First-principles data

r2SCAN+rVV10 predicts that the etch step (*Si)SiBr3 + Br(g) → *Si• + SiBr4(g) (Br• breaking the last Si-Si back bond; once the site has reacted with 2 HBr) on Si(111), with one H on each top Si atom (1.15 nm² cell) (remark: not checked against measurements; without the halogen atom's spin-orbit coupling) has a pre-reaction adsorption energy, negative for a bound state of -0.37 eV and a reaction energy from the separated reactants to the separated products of -2.17 eV.
RPBE//r2SCAN+rVV10 predicts that the ligand transfer F* + SnCl4 → Cl* + SnFCl3, which hands Cl to a top Si atom (originally bonded to 3 O and 1 F) on non-crystalline SiO₂ with 4.1 F atoms per square nanometre (periodic surface cell, 1.45 nm² in area) (remark: not checked against measurements; one patch of a glass that a learned potential made; the surface is metastable, as it has a lower form) has a pre-reaction adsorption energy, negative for a bound state of 0.41 eV, a reaction energy from the separated reactants to the separated products of 0.82 eV, an E(adsorbed products) − E(separated reactants) of 2.02 eV and a desorption energy of the gaseous reaction product of -1.20 eV.
RPBE//r2SCAN+rVV10 predicts that the reaction Ga(C2H5)3(g) → Ga(C2H5)2* + C2H5* (dissociative adsorption; Ga(C2H5)2 goes to the Ge rest atom and C2H5 to the Ge adatom) at an adatom and the nearest rest atom (bare Ge and bare Ge) on adatom-reconstructed clean Ge(111)-2×2 (slab model with a 1.66 nm² lateral cell) (remark: not checked against measurements) has an adsorption energy prior to reaction, negative for binding of 0.21 eV and a reaction energy from separated reactants to product of -0.50 eV.
r2SCAN+rVV10 gives the reaction H2S → SH* + H* (dissociative adsorption) on bare InAs(110) (1.57 nm² cell) (remark: not checked against measurements) an adsorption energy prior to reaction, negative for binding of -0.79 eV, a reaction energy from separated reactants to product of 0.05 eV and an E_rxn at the most stable site found (product vs. separated reactants) of -0.83 eV.
rev-vdW-DF2//r2SCAN+rVV10 predicts that the reaction O-H* + SiH2(NEt2)2 → O-SiH2(NEt2)* + HNEt2 (first ligand exchange) on bixbyite In₂O₃(111) ALD starting surface with 3.4 bridging hydroxyls (OH) per nm² (slab model with a 1.78 nm² lateral cell) (remark: not checked against measurements; a more strongly bound state lies off this path) has an adsorption energy prior to reaction, negative for binding of -0.95 eV.
r2SCAN+rVV10 gives the etch step (*N)2(*NH)SiCl + HF(g) → (*N)2SiClF + *NH2 (HF breaking the Si-N back bond (to *NH)) on Cl/NH-terminated β-Si₃N₄(0001) (6.0 Cl/nm², 6.0 NH/nm²) (simulation box with 1.50 nm² in-plane area) (remark: not checked against measurements) a pre-reaction adsorption energy (negative = favorable) of -0.17 eV.
r2SCAN+rVV10 predicts that the reaction SiH3(NiPr2) → SiH3* + NiPr2* (dissociative adsorption) on uncovered GaAs(110) surface (slab model with a 1.35 nm² lateral cell) (remark: not checked against measurements) has an adsorption energy prior to reaction, negative for binding of -0.82 eV, a reaction energy from separated reactants to product of -0.39 eV and an E_rxn at the most stable site found (product vs. separated reactants) of -0.44 eV.
r2SCAN+rVV10 gives the reaction O-H* + ZnEt2 → O-ZnEt* + C2H6 (first ligand exchange) on hydroxylated monoclinic HfO2(-111), with 2.3 terminal OH, 2.3 bridging OH and 2.3 H2O per nm² (1.31 nm² cell) (remark: not checked against measurements) an adsorption energy prior to reaction, negative for binding of -1.15 eV and a reaction energy at the most stable site found, from separated reactants to separated products of -2.01 eV.
r2SCAN+rVV10 predicts that the reaction O-H* + AlCl3 → O-AlCl2* + HCl (first ligand exchange) on chlorinated α-Al₂O₃(0001) with surface densities of 5.1 nm⁻² terminal Cl and 5.1 nm⁻² bridging OH (simulation box cross-sectional area: 1.37 nm2) (remark: not checked against measurements) has an adsorption energy prior to reaction (negative values indicate binding) of -0.75 eV, a reaction energy from separated reactants to separated products of -0.18 eV, an energy change on going from infinitely separated reactants to surface-bound products, before any desorb of -0.32 eV and a ΔE for desorption of the volatile product of 0.14 eV.
HSE06-D3(BJ)//r2SCAN+rVV10 predicts that the reaction H2O(g) + C2H5* → OH* + C2H6(g) (exchange with a surface group; the molecule's H atom bonds to the surface group's C atom, and the rest of the molecule stays on the surface) at a surface In atom on otherwise hydrogen-covered InN(0001) surface (H adatoms at 0.75 per surface atom, one of them on an adjacent In, 1.30 nm² cell) (remark: not checked against measurements) has an adsorption energy prior to reaction, negative for binding of -1.11 eV, a reaction energy from separated reactants to separated products of -0.68 eV, a reaction energy excluding product desorption (separated reactants to adsorbed products) of -1.03 eV and an energy cost of desorbing the gaseous product from the surface of 0.35 eV.